Computed values

crystal & symmetry & system & method & remark & result & experiment \\
\hline
Y2PtAl & P4/mmm & neutral Pt-on-Al antisite, 32-atom cell & SCAN+rVV10 & - & DOS within ~0.4 eV of E$_{F}$ 0.442 states/eV per atom & - \\
Y$_{4}$CoPd & C2/c & - & SevenNet-l3i5 (machine-learned potential) & without LO-TO splitting & highest optical phonon frequency at Γ 171 cm-1 & - \\
WMoGeSi$_{3}$ (010) & Cmcm & t$_{film}$ = 4.0 Å & HSE & - & calculated energy gap 0.00 eV & - \\
Sc$_{4}$As$_{3}$Te & P6$_{3}$/mmc & - & r²SCAN & - & E$_{f}$ -1.60 eV per atom & - \\
In$_{3}$Al$_{2}$P$_{5}$ & Cm & neutral indium monovacancy (V$_\text{In}$) (site 2 of 3), supercell size: 30 atoms & r²SCAN+D3(BJ) & - & total spin magnetic moment of the cell 3 μ_B; maximum local spin moment 0.439 μ_B & - \\
keatite (silica) & - & - & AM05 & doubtful: it includes the strain energy of another functional's geometry & E$_{f}$ -2.64 eV per atom & SiO2 (phase not stated): formation enthalpy = -217.7 kcal/mol, or -3.147 eV/atom (298 K, crystalline) \\
MgGa$_{2}$ (110) & I4/mmm & t$_{film}$ = 10.7 Å & HSE & - & calculated energy gap 0.00 eV & - \\
CaF2 & Fm-3m & Cu substituting for Ca, 1 in 16 & vdW-DF2 & - & total spin magnetic moment of the cell 0.999 μ_B; maximum local spin moment 0.732 μ_B & - \\
BaGa2O4 & Fd-3m & - & MACE-MPA-0 (machine-learned potential) & - & K$_{0}$ 122 GPa & - \\
Sr$_{2}$LaYO$_{8}$ & Cm & - & optB88-vdW & - & E$_{f}$ -2.74 eV per atom & - \\
orthorhombic calcium platinum hydride (CaPtH4) & Immm, orthorhombic & (110) face, 12.0 Å thick film & GGA-PBEsol & - & calculated E$_{g}$^dir 2.119 eV & - \\
In$_{4}$Bi$_{3}$ & R$\bar{3}$ & neutral indium monovacancy (V$_\text{In}$) (site 2 of 3), 28-atom supercell, In-rich conditions & r²SCAN & - & E$_{f}$ -0.01 eV & - \\
SbSeCl & - & two-dimensional (2D) nanosheet & mBEEF & - & conduction band minimum below the vacuum level 4.95 eV & - \\
HgGeS & P3m1 & (11-20) surface, 7.1 Å film & GGA-PBEsol & - & surface energy γ 0.24 J m⁻² & - \\
LaRhBN & P4/nmm & gadolinium on the lanthanum site (Gd$_\text{La}$), 1 in every 8 substituted & GGA-PBEsol & - & lattice parameter along the a axis 3.822 angstrom; c-axis length 7.439 angstrom; mean dopant–neighbour distance over the 13 closest atoms 2.877 angstrom; change in average atomic volume -0.965 % & - \\
ZrNb2N3 & P-6m2 & neutral N vacancy (site 2 of 3), 48-atom cell, from the pure elements & HSE & doubtful: it includes the strain energy of another functional's geometry & E$_{f}$ 3.17 eV & - \\
Rb$_{2}$OsF$_{6}$ (110) & Fm$\bar{3}$m & t$_{film}$ = 12.2 Å & HSE12 & doubtful: this k-mesh is coarse for a metal & conduction band minimum below the vacuum level 3.84 eV & - \\
Zr$_{6}$PtGe$_{2}$ & P31m & neutral interstitial platinum (Pt$_\text{i}$), supercell size: 27 atoms & GGA-PBEsol & - & DOS within ~0.4 eV of E$_{F}$ 0.879 states/eV per atom & - \\
LaPdSb$_{2}$ (100) & P4/nmm & t$_{film}$ = 6.7 Å & HSE & - & vacuum work function 3.97 eV & - \\
Zr2CrTiMn2 & Cmcm & - & PET-OMat-S (machine-learned potential) & - & E$_{f}$ -0.15 eV per atom & - \\
Hg$_{3}$Zn$_{2}$Te$_{5}$ & Imm2 & - & GGA-PBEsol & - & E$_{f}$ -0.24 eV per atom & - \\
Ca$_{3}$Mg$_{7}$Ag$_{4}$ & C2/m & - & HSE & - & DOS within ~0.4 eV of E$_{F}$ 0.450 states/eV per atom & - \\
CoAg$_{2}$Cu$_{2}$ (001) & I4/mmm & t$_{film}$ = 9.0 Å & r²SCAN & - & vacuum work function 4.43 eV & - \\
Ba$_{2}$Sr$_{2}$P$_{2}$O (100) & I4/mmm & t$_{film}$ = 12.1 Å & r²SCAN & - & conduction band minimum below the vacuum level 2.11 eV & - \\